- monoclinic Ga$_{2}$O$_{5}$Ti (C2/c, #15): r2SCAN ratio of bulk to shear moduli (K/G) 2.49, longitudinal sound velocity 7.83 km s⁻¹, transverse elastic wave velocity v$_{t}$ 4.00 km s⁻¹, mean sound velocity v$_{m}$ 4.49 km s⁻¹, θ$_{Debye}$ 617 K, κ$_{L}$,min 1.9 W/m·K
- tetragonal Ag$_{2}$MgSb (P4/mmm, #123): r2SCAN (remark: metallic, and in good metals electrons carry most of the heat) ratio of bulk to shear moduli (K/G) 3.26, longitudinal sound velocity 3.70 km s⁻¹, transverse elastic wave velocity v$_{t}$ 1.73 km s⁻¹, mean sound velocity v$_{m}$ 1.95 km s⁻¹, θ$_{Debye}$ 214 K, κ$_{L}$,min 0.54 W/m·K
- alpha-sodium ferrite (R$\bar{3}$m, #166): r²SCAN+U ratio of bulk to shear moduli (K/G) 1.58, longitudinal sound velocity 7.38 km s⁻¹, transverse elastic wave velocity v$_{t}$ 4.32 km s⁻¹, mean sound velocity v$_{m}$ 4.79 km s⁻¹, θ$_{Debye}$ 649 K, κ$_{L}$,min 1.8 W/m·K
- Zr3Ru2Cu (P4/mmm): r2SCAN (remark: metallic, and in good metals electrons carry most of the heat) ratio of bulk to shear moduli (K/G) 2.40, longitudinal sound velocity 5.45 km s⁻¹, transverse elastic wave velocity v$_{t}$ 2.82 km s⁻¹, mean sound velocity v$_{m}$ 3.16 km s⁻¹, θ$_{Debye}$ 363 K, κ$_{L}$,min 0.92 W/m·K
- hexagonal CuGeTm (P6$_{3}$/mmc, #194): r2SCAN (remark: metallic, and in good metals electrons carry most of the heat) ratio of bulk to shear moduli (K/G) 1.61, longitudinal sound velocity 4.47 km s⁻¹, transverse elastic wave velocity v$_{t}$ 2.61 km s⁻¹, mean sound velocity v$_{m}$ 2.89 km s⁻¹, θ$_{Debye}$ 327 K, κ$_{L}$,min 0.78 W/m·K
- hexagonal La$_{6}$NiSb$_{2}$ (P$\bar{6}$2m, #189): r²SCAN+rVV10 (remark: metallic, and in good metals electrons carry most of the heat) ratio of bulk to shear moduli (K/G) 2.16, longitudinal sound velocity 3.29 km s⁻¹, transverse elastic wave velocity v$_{t}$ 1.76 km s⁻¹, mean sound velocity v$_{m}$ 1.97 km s⁻¹, θ$_{Debye}$ 187 K, κ$_{L}$,min 0.39 W/m·K
- monoclinic Ag$_{2}$O$_{8}$P$_{2}$V (P2$_{1}$/c, #14): r²SCAN+U ratio of bulk to shear moduli (K/G) 2.60, longitudinal sound velocity 4.88 km s⁻¹, transverse elastic wave velocity v$_{t}$ 2.46 km s⁻¹, mean sound velocity v$_{m}$ 2.76 km s⁻¹, θ$_{Debye}$ 353 K, κ$_{L}$,min 1.0 W/m·K
- cubic BaLu$_{2}$O$_{4}$ (Fd$\bar{3}$m, #227): r2SCAN ratio of bulk to shear moduli (K/G) 3.46, longitudinal sound velocity 4.61 km s⁻¹, transverse elastic wave velocity v$_{t}$ 2.11 km s⁻¹, mean sound velocity v$_{m}$ 2.37 km s⁻¹, θ$_{Debye}$ 276 K, κ$_{L}$,min 0.75 W/m·K
- tetragonal Ir$_{8}$Mg (I4/mmm, #139): r2SCAN (remark: metallic, and in good metals electrons carry most of the heat) ratio of bulk to shear moduli (K/G) 1.69, longitudinal sound velocity 5.24 km s⁻¹, transverse elastic wave velocity v$_{t}$ 3.01 km s⁻¹, mean sound velocity v$_{m}$ 3.34 km s⁻¹, θ$_{Debye}$ 409 K, κ$_{L}$,min 1.1 W/m·K
- TiCrRuGa (F-43m): r2SCAN (remark: metallic, and in good metals electrons carry most of the heat) ratio of bulk to shear moduli (K/G) 1.79, longitudinal sound velocity 6.30 km s⁻¹, transverse elastic wave velocity v$_{t}$ 3.57 km s⁻¹, mean sound velocity v$_{m}$ 3.97 km s⁻¹, θ$_{Debye}$ 489 K, κ$_{L}$,min 1.3 W/m·K
- orthorhombic Pt$_{3}$Ru$_{3}$V$_{2}$ (Pmmm, #47): r2SCAN (remark: metallic, and in good metals electrons carry most of the heat) ratio of bulk to shear moduli (K/G) 1.62, longitudinal sound velocity 6.04 km s⁻¹, transverse elastic wave velocity v$_{t}$ 3.51 km s⁻¹, mean sound velocity v$_{m}$ 3.90 km s⁻¹, θ$_{Debye}$ 482 K, κ$_{L}$,min 1.3 W/m·K
- triclinic As$_{2}$La$_{4}$O$_{4}$S$_{5}$ (P1, #1): r2SCAN ratio of bulk to shear moduli (K/G) 2.62, longitudinal sound velocity 4.18 km s⁻¹, transverse elastic wave velocity v$_{t}$ 2.10 km s⁻¹, mean sound velocity v$_{m}$ 2.36 km s⁻¹, θ$_{Debye}$ 254 K, κ$_{L}$,min 0.61 W/m·K
- cubic Cr$_{4}$MnS$_{8}$Zn (F$\bar{4}$3m, #216): r2SCAN ratio of bulk to shear moduli (K/G) 2.17, longitudinal sound velocity 6.18 km s⁻¹, transverse elastic wave velocity v$_{t}$ 3.30 km s⁻¹, mean sound velocity v$_{m}$ 3.69 km s⁻¹, θ$_{Debye}$ 418 K, κ$_{L}$,min 1.0 W/m·K
- cubic Ba$_{2}$InO$_{6}$Pd (Fm$\bar{3}$m, #225): r2SCAN (remark: metallic, and in good metals electrons carry most of the heat) ratio of bulk to shear moduli (K/G) 1.87, longitudinal sound velocity 5.92 km s⁻¹, transverse elastic wave velocity v$_{t}$ 3.31 km s⁻¹, mean sound velocity v$_{m}$ 3.68 km s⁻¹, θ$_{Debye}$ 456 K, κ$_{L}$,min 1.2 W/m·K
- cubic IrPdScSn (F$\bar{4}$3m, #216): r2SCAN (remark: metallic, and in good metals electrons carry most of the heat) ratio of bulk to shear moduli (K/G) 4.67, longitudinal sound velocity 4.36 km s⁻¹, transverse elastic wave velocity v$_{t}$ 1.78 km s⁻¹, mean sound velocity v$_{m}$ 2.01 km s⁻¹, θ$_{Debye}$ 233 K, κ$_{L}$,min 0.66 W/m·K
- CaCuSn (Imm2): r2SCAN (remark: metallic, and in good metals electrons carry most of the heat) ratio of bulk to shear moduli (K/G) 1.60, longitudinal sound velocity 4.47 km s⁻¹, transverse elastic wave velocity v$_{t}$ 2.61 km s⁻¹, mean sound velocity v$_{m}$ 2.89 km s⁻¹, θ$_{Debye}$ 307 K, κ$_{L}$,min 0.68 W/m·K
- Sc2SeS (R3m): r2SCAN (remark: metallic, and in good metals electrons carry most of the heat) ratio of bulk to shear moduli (K/G) 1.57, longitudinal sound velocity 6.40 km s⁻¹, transverse elastic wave velocity v$_{t}$ 3.76 km s⁻¹, mean sound velocity v$_{m}$ 4.16 km s⁻¹, θ$_{Debye}$ 464 K, κ$_{L}$,min 1.1 W/m·K
- orthorhombic RhScZn$_{2}$ (Pmmn, #59): r2SCAN (remark: metallic, and in good metals electrons carry most of the heat) ratio of bulk to shear moduli (K/G) 3.54, longitudinal sound velocity 4.75 km s⁻¹, transverse elastic wave velocity v$_{t}$ 2.15 km s⁻¹, mean sound velocity v$_{m}$ 2.43 km s⁻¹, θ$_{Debye}$ 292 K, κ$_{L}$,min 0.82 W/m·K
- hexagonal MnSn$_{2}$Zr$_{6}$ (P$\bar{6}$2m, #189): r2SCAN (remark: metallic, and in good metals electrons carry most of the heat) ratio of bulk to shear moduli (K/G) 2.05, longitudinal sound velocity 4.89 km s⁻¹, transverse elastic wave velocity v$_{t}$ 2.66 km s⁻¹, mean sound velocity v$_{m}$ 2.96 km s⁻¹, θ$_{Debye}$ 314 K, κ$_{L}$,min 0.72 W/m·K
- monoclinic Ir$_{5}$PtRh$_{4}$ (C2/m, #12): r2SCAN (remark: metallic, and in good metals electrons carry most of the heat) ratio of bulk to shear moduli (K/G) 1.73, longitudinal sound velocity 5.61 km s⁻¹, transverse elastic wave velocity v$_{t}$ 3.20 km s⁻¹, mean sound velocity v$_{m}$ 3.56 km s⁻¹, θ$_{Debye}$ 439 K, κ$_{L}$,min 1.1 W/m·K
- rhombohedral CaCoGa$_{4}$Ni$_{2}$ (R$\bar{3}$m, #166): r2SCAN (remark: metallic, and in good metals electrons carry most of the heat) ratio of bulk to shear moduli (K/G) 1.74, longitudinal sound velocity 4.92 km s⁻¹, transverse elastic wave velocity v$_{t}$ 2.80 km s⁻¹, mean sound velocity v$_{m}$ 3.11 km s⁻¹, θ$_{Debye}$ 371 K, κ$_{L}$,min 0.94 W/m·K
- rhombohedral GdLaO$_{2}$ (R$\bar{3}$m, #166): r2SCAN (remark: metallic, and in good metals electrons carry most of the heat) ratio of bulk to shear moduli (K/G) 1.54, longitudinal sound velocity 5.20 km s⁻¹, transverse elastic wave velocity v$_{t}$ 3.07 km s⁻¹, mean sound velocity v$_{m}$ 3.40 km s⁻¹, θ$_{Debye}$ 402 K, κ$_{L}$,min 1.0 W/m·K
- cubic CIr$_{6}$Sc$_{2}$ (Fm$\bar{3}$m, #225): r2SCAN (remark: metallic, and in good metals electrons carry most of the heat) ratio of bulk to shear moduli (K/G) 1.84, longitudinal sound velocity 5.42 km s⁻¹, transverse elastic wave velocity v$_{t}$ 3.04 km s⁻¹, mean sound velocity v$_{m}$ 3.39 km s⁻¹, θ$_{Debye}$ 417 K, κ$_{L}$,min 1.1 W/m·K
- hexagonal SmTlZn (P6$_{3}$/mmc, #194): r2SCAN (remark: metallic, and in good metals electrons carry most of the heat) ratio of bulk to shear moduli (K/G) 1.42, longitudinal sound velocity 3.69 km s⁻¹, transverse elastic wave velocity v$_{t}$ 2.22 km s⁻¹, mean sound velocity v$_{m}$ 2.46 km s⁻¹, θ$_{Debye}$ 254 K, κ$_{L}$,min 0.55 W/m·K